| Formula | System | Functional | Remark | Result |
|---|---|---|---|---|
| amorphous 2:1:3 indium-gallium-zinc oxide | O atom (bonded to 1 In and 3 Zn at 1.93 to 2.14 Å), defect-free, melt-quenched sample 5 | LAK on r²SCAN geometries | such values missed their lab check; a learned potential made the glass | quadrupole coupling C_Q of ¹⁷O -1.53 MHz |
| amorphous In-Zn mixed oxide with a molar In-to-Zn ratio of 1:3 | O atom (bonded to 2 In and 2 Zn; 2.59 Å from the defect) at an O vacancy with one H 2.2 Å away (charge -1; as H on metal; the missing O was bonded to 1 In and 3 Zn; the metals nearest to the vacant site are Zn at 1.6 Å, In at 1.9 Å, Zn at 2.1 Å, Zn at 2.2 Å and Zn at 3.2 Å) | LAK on r²SCAN geometries | such values missed their lab check; a learned potential made the glass; the structure isn't a minimum in HSE06; it may ionize in a larger cell; metals trap two of the electrons, and in HSE06 such forms are almost never as stable as charge +1 | quadrupole coupling C_Q of ¹⁷O -2.43 MHz |
| amorphous 2:3:1 indium-gallium-zinc oxide | O atom (neighbours Ga at 1.86 Å (which has 4 O), Ga at 2.09 Å (6 O), In at 2.22 Å (5 O), In at 2.33 Å (5 O); 3.44 Å from the defect) at an O vacancy holding one H (charge -1; as H on metal; the missing O was bonded to 2 In and 2 Ga; nearest metals Ga at 1.8 Å, In at 2.4 Å, Ga at 2.5 Å, In at 3.1 Å and In at 3.3 Å) | HSE06 on r²SCAN geometries | such values missed their lab check; a learned potential made the glass; it may ionize in a larger cell; metals trap two of the electrons, and in HSE06 such forms are almost never as stable as charge +1 | quadrupole coupling C_Q of ¹⁷O -3.07 MHz; field-gradient asymmetry η 0.74 |
| amorphous Ga-Zn mixed oxide with a molar Ga-to-Zn ratio of 1:1 | O atom (of a hydroxyl; neighbours Ga at 1.91 Å (which has 4 O), Zn at 2.03 Å (4 O), Zn at 2.12 Å (4 O); H at 1.027 Å; 1.03 Å from the defect) at interstitial H (charge -1; as a hydroxyl; nearest metals Zn at 2.5 Å, Ga at 2.5 Å, Zn at 2.5 Å, Ga at 2.6 Å and Ga at 3.0 Å) | r2SCAN meta-GGA | such values missed their lab check; a learned potential made the glass; metals trap two of the electrons; includes a lasting rearrangement of the glass | quadrupole coupling C_Q of ¹⁷O -3.81 MHz; field-gradient asymmetry η 0.36 |